Simulation summary

We ran r²SCAN+rVV10 on Pca21-phase HfO2 with strontium on 3.12% of its cation sites, 1.56% of its O sites vacant to compensate and a further 3.12% vacant without compensation (zero pressure, one Hf31SrO61 SQS) and found that its effective coordination number around Sr is 6.1, its mean bond length at Sr sites is 2.434 angstrom, its effective coordination number around Hf is 6.4, its mean bond length at Hf sites is 2.125 angstrom, its effective coordination number around O is 3.4 and its mean bond length at O sites is 2.127 angstrom.